Task: estimate the MACE-MPA-0 (machine-learned potential) result for the (100) surface of SrGaN (P4/nmm) (9.4 Å film).
Answer: E$_{surf}$ 0.79 J/m^2

Task: estimate the DFT-PBEsol result for a (100) slab of tetragonal PdY$_2$Ge$_2$ (No. 127) (13.5 Å thin film).
Answer: E$_{surf}$ 1.38 J/m^2

Task: estimate the PET-OMat-S (machine-learned potential) result for a (101) slab of tetragonal Au$_4$VHf (No. 123) (6.4 Å thin film).
Answer: E$_{surf}$ 1.47 J/m^2

Q: What does DFT-HSE06 give for a (101) slab of tetragonal FeCr$_4$Nb$_5$ (No. 123) (12.0 Å thin film) (remark: doubtful: it includes the strain energy of another functional's geometry)?
A: The E$_{surf}$ is 2.02 J/m^2.